According to PBE+D3(BJ), a sheet of HfSnS2Se2 [P2/m] (1 layer) has a cleavage energy of 0.36 J/m2.
According to PBE+D3(BJ), a free-standing 2D crystal of ordered Hf0.5Zr0.5S1.5Se0.5 [Cm] (layer count 2) has a cleavage energy of 0.42 J/m2.
According to PBE+D3(BJ), a sheet of WMoSe4 [C2/m] (1 layer) has a cleavage energy of 0.56 J/m2.
According to r2SCAN+D3(BJ)-ATM, a sheet of Li3AlGa2S6 [C2] (2 layers) has a cleavage energy of 0.25 J/m2.